Computed values

r²SCAN shifted to the HSE06 gap predicts that AgTa(AsO4)2 in P-3m1 has a refractive index at 589 nm (across c) of 1.88 and a refractive index at 589 nm (along c) of 1.95.
r2SCAN meta-GGA gives kröhnkite-type Na2Cd(SeO4)2·2H2O an electrons per atom (filled shells, O 2p) of 5.0 and a band centre from the valence band top (filled shells, O 2p) of -2.34 eV.
r2SCAN meta-GGA predicts that Y2CoSn3 in Cm has a states at the Fermi level of 0.50 per eV per atom.
r2SCAN meta-GGA gives Pd5Zn2Sb in Fmm2 a states at the Fermi level per eV per atom of its element (Pd 4d) of 0.26, a states at the Fermi level per eV per atom of its element (Zn 3d) of 0.005, a states at the Fermi level per eV per atom of its element (Sb 5s) of 0.041 and a states at the Fermi level per eV per atom of its element (Sb 5p) of 0.50.
r2SCAN meta-GGA predicts that YCu4As2 in P42/mnm has an electrons per atom (filled shells, As 4p) of 4.1 and a band centre from the Fermi level (filled shells, As 4p) of -4.47 eV.
r2SCAN meta-GGA predicts that the cadmium zinc sulfide CdZnS2 in Pmn2_1 has a gap slope with pressure of 43.4 meV/GPa, a calculated gap slope with log volume of -2.93 eV, a calculated least direct gap slope with log volume of -2.93 eV and a hydrostatic bulk modulus of 67.6 GPa. As measured, Cd0.5Zn0.5S (alloy) has a pressure slope of the gap of 53 meV/GPa.
r2SCAN meta-GGA gives the iron tungsten silicide Fe2WSi in P4/mmm a permittivity at 633 nm (ε1) of 5.9 and a permittivity at 633 nm (ε2) of 24.
r²SCAN+rVV10 gives C28H18N4O8Zn2 in P-1 a bulk modulus of 21 GPa.
r2SCAN meta-GGA predicts that Sc5ZrRu4 intermetallic in P4/mmm has a magnetisation of 0.048 T and a spin polarisation at Fermi level of -8 %.
r2SCAN meta-GGA gives La3Hg2 intermetallic in I4/mmm a magnetisation of 0.12 T and a spin polarisation at Fermi level of 9 %.
r2SCAN meta-GGA predicts that MgHfZr intermetallic in P4/nmm has a states at the Fermi level of 0.89 per eV per atom.
r2SCAN meta-GGA gives the magnesium ruthenium germanide MgRuGe in P4/nmm an interband ε2 (0.5 eV) of 9.7, an interband ε2 (0.75 eV) of 11, an interband ε2 (1 eV) of 14, an interband ε2 (1.25 eV) of 18, an interband ε2 (1.5 eV) of 31 and an interband ε2 (2 eV) of 22.
r²SCAN+rVV10 shifted to the HSE06 gap gives Cs5BiO4F2 in Amm2 a refractive index at 589 nm (along a) of 1.74, a refractive index at 589 nm (along b) of 1.73 and a refractive index at 589 nm (along c) of 1.74.
r²SCAN shifted to the HSE06 gap predicts that copper molybdate in P-1 has a refractive index at long wavelengths of 2.28, an electronic permittivity of 5.20, a refractive index at 589 nm of 2.38, a birefringence at long wavelengths of 0.351, a birefringence at 589 nm of 0.432 and a Abbe number of 16.
r²SCAN+rVV10 gives the calcium niobium fluoride CaNb2F12 in C2 an energy above hull of 6 meV/atom, a cohesive energy of 5.33 eV/atom and a density of 3.55 g/cm³.
r2SCAN meta-GGA predicts that Ca5CuAg2 in Pbam has a plasma frequency of 3.14 eV, a rms Fermi velocity of 4.29 ×10⁵ m/s, a resistivity times mean free path of 22.6 ×10⁻¹⁶ Ω m², a lowest plasma frequency of 2.88 eV, a highest plasma frequency of 3.44 eV and a resistivity times mean free path along best axis of 18.8 ×10⁻¹⁶ Ω m².
r2SCAN meta-GGA gives Ta5Mo intermetallic in P2/m a mean Bader basin volume (Ta) of 17.5 Å³ and a mean Bader basin volume (Mo) of 18.2 Å³.
r2SCAN meta-GGA gives Ba2Pt4AgZn3 intermetallic in P-4m2 a states at the Fermi level per eV per atom of its element (Ba 5d) of 0.20, a states at the Fermi level per eV per atom of its element (Pt 5d) of 0.13, a states at the Fermi level per eV per atom of its element (Ag 4d) of 0.034 and a states at the Fermi level per eV per atom of its element (Zn 3d) of 0.006.
r²SCAN+rVV10 predicts that In2ZrS3 in P21/m has a distance to the next valence band of 1.10 eV.
r2SCAN meta-GGA predicts that the strontium scandium sulfide SrSc4S6 in Cmcm (remark: metallic, and in good metals electrons carry most of the heat) has a bulk over shear modulus of 1.68, a longitudinal sound speed of 6.45 km/s, a transverse sound speed of 3.72 km/s, a mean sound speed of 4.13 km/s, a Debye temperature of 451 K and a minimum lattice thermal conductivity of 1.0 W/(m K).
r²SCAN+rVV10 predicts that La4Se7S in P1 has a bulk over shear modulus of 1.79, a longitudinal sound speed of 4.43 km/s, a transverse sound speed of 2.51 km/s, a mean sound speed of 2.79 km/s, a Debye temperature of 282 K and a minimum lattice thermal conductivity of 0.61 W/(m K).
r²SCAN+rVV10 gives InGaGeF6 in P3m1 an electron density of states mass of 1.7 m_e, an effective density of conduction states at 300 K of 5.4e+19 per cm³, a distance to the next conduction band of 1.21 eV, a hole mass of 6.2 m_e, a hole density of states mass of 11 m_e and an effective density of valence states at 300 K of 8.7e+20 per cm³.
r2SCAN meta-GGA gives Y2MgNi2 in Cmmm a permittivity at 633 nm (ε1) of -5.1 and a permittivity at 633 nm (ε2) of 16.
r²SCAN+U predicts that Ba2Mn2PO3F7 in P2_1/c has a field gradient Vzz (P) of 7.86 ×10²¹ V/m² and a field gradient's asymmetry (P) of 0.24.
HSE06 hybrid DFT gives the magnesium iron oxide Mg2FeO3 in Cm a calculated least direct gap of 3.38 eV.
r2SCAN meta-GGA predicts that Ba3Mg4Zn4 intermetallic in Immm has a states at the Fermi level per eV per atom of its element (Ba 5d) of 1.25 and a states at the Fermi level per eV per atom of its element (Zn 3d) of 0.004.
r2SCAN meta-GGA gives MgCoIn intermetallic in Pmmm a log moment slope with log volume of 1.34 and a hydrostatic bulk modulus of 69.7 GPa.
r2SCAN meta-GGA predicts that Ti3Ni2Au3 in P-62m has a mean interband ε2 from 800 to 2500 nm of 39.
r2SCAN meta-GGA predicts that the uranium neptunium phosphide U3Np2P2 in C2/m has a field gradient Vzz (P) of 2.53 ×10²¹ V/m² and a field gradient's asymmetry (P) of 0.57.
r2SCAN meta-GGA predicts that the radium strontium yttrium oxide RaSr2Y6O12 in P-6 has an energy above hull of 8 meV/atom, a cohesive energy of 6.62 eV/atom, a density of 5.87 g/cm³ and a formation energy with spin-orbit coupling of -3.581 eV/atom.
r²SCAN+rVV10 gives the potassium yttrium bismuth selenide K3YBi2Se6 in C2/m a mean Bader basin volume (K) of 21.4 Å³, a mean Bader basin volume (Y) of 15.5 Å³, a mean Bader basin volume (Bi) of 23.7 Å³ and a mean Bader basin volume (Se) of 37.8 Å³.
r2SCAN meta-GGA predicts that Ni3RhZn in P21/m has a states at the Fermi level of 0.87 per eV per atom.